r²SCAN predicts that tetragonal FeLaSn in No. 129 has a N_5d(E_F) of La in states/(eV·La atom) of 0.76, a N_4f(E_F) of La in states/(eV·La atom) of 0.062, a N_3d(E_F) of Fe in states/(eV·Fe atom) of 0.42, a N_5s(E_F) of Sn in states/(eV·Sn atom) of 0.006 and a N_5p(E_F) of Sn in states/(eV·Sn atom) of 0.19.
r²SCAN gives monoclinic Ba8In3Zn2 in No. 10 a N_5d(E_F) of Ba in states/(eV·Ba atom) of 0.62, a N_3d(E_F) of Zn in states/(eV·Zn atom) of 0.004, a N_5s(E_F) of In in states/(eV·In atom) of 0.037 and a N_5p(E_F) of In in states/(eV·In atom) of 0.66.